Computed values

According to WC, NaLiCuPS4 (I-4) (remark: doubtful: it relaxed to a cell whose proportions differ from the given one's by over 8%) has a calculated electronic band gap of 1.81 eV.